With DFT-HSE06, we obtain for tetragonal YCuGa5 intermetallic [P4/mmm] an E_form of -0.35 eV atom⁻¹. Calculations on Na2WO2F4 [C2/m] with vdW-DF2 yield an E_form of -2.73 eV atom⁻¹. With DFT-PBEsol, we obtain for MgGeZn2S2O2 [Pmm2] an E_form of -1.10 eV atom⁻¹. Calculations on hexagonal YRu intermetallic [P63/mmc] with DFT-r2SCAN yield an E_form of -0.31 eV atom⁻¹.